First-principles data

ZnSc₃B₄ (space group #187) by r²SCAN -> mean atomic volume 12 A^3/atom
LaCsF₄ (space group #123) by r²SCAN+rVV10 -> computed bandgap 6.6 eV
TiFeF₈ (space group #12) by r²SCAN+U -> magnetic moment per atom 0.0 μ_B/atom
CNI (space group R3m) by HSE06 -> computed bandgap 5.5 eV